Simulation summary

Task: estimate the rev-vdW-DF2 result for the reaction Rh(CH2CHCHCH2)(Cp)* → Rh(Cp)* + CH2CHCHCH2* on Rh(211) (remark: DFT didn't follow the whole path).
Answer: Rh–C distance in the transition state, breaking bond 2.26 angstrom, abs(ν_imag) at the TS, rigid slab 91 1/cm, net QTAIM charge on the adsorbate in the transition state -0.25 e and ZPE(TS) − ZPE(reactant state) -0.05 eV